Computed values

Formula  Space group  System  Functional  Remark  Ionization energy [eV]  measured
O4SbSc  P2/c  (101) face  r²SCAN+rVV10  -  7.39  -
As5Cd6I5Si2  C2  (001) face  r²SCAN+rVV10  -  6.35  -
AgNdS2  R-3m  (0001) face  r²SCAN+rVV10  4f levels left out  5.35  -
BrFMg4N2OSe5Y4  P-1  (20-3) face  r²SCAN+rVV10  -  4.94  -
Ba4LiN8Ta3  P21/c  (001) face  DFT (r2SCAN)  -  2.55  -
TlLaS2  R-3m  (0001) surface  r²SCAN+rVV10  -  4.83  -
BaO6PdSrTi  F-43m  (110) face  r²SCAN+rVV10  -  6.08  -
DyNa2O6Re  P21/c  (001) face  DFT (r2SCAN)  4f levels left out  5.29  -
AlLaO3  Imma  (121) face  DFT (r2SCAN)  -  6.43  -
α-B3O6Tb  -  (10-1) face  DFT (r2SCAN)  4f levels left out  6.80  -
CsAl6O2N5  I-42m  (001) surface  r²SCAN+rVV10  -  1.30  -
rock-salt MgO  -  (100) face  DFT (r2SCAN)  -  5.44  ionisation energy = 6.7 eV (rock-salt, (100) face)